DFT results

Task: estimate the HSEsol result for Cr₃Mn₅W₄Ge₂Si₂ in #42 (remark: doubtful: it includes the strain energy of another functional's geometry).
Answer: ΔH_mix relative to W₂Mn₄GeSi (P4/mmm) and W₂Cr₄GeSi (P4/mmm) 103.7 meV per atom